Calculated properties

DFT-HSE06 gives tetragonal FeAgRbF6 (space group P4/nmm) an E_g^HSE06 of 2.36 eV.

DFT-HSE06 predicts that monoclinic MnNiCu2O4 (space group P2/m) has an E_g^HSE06 of 0.84 eV.

DFT-HSE06 predicts that monoclinic SrGeOsO5 (space group C2/c) has an E_g^HSE06 of 2.10 eV.

DFT-HSE06 predicts that CsZn4SbAs2 (space group R-3m) has an E_g^HSE06 of 0.30 eV.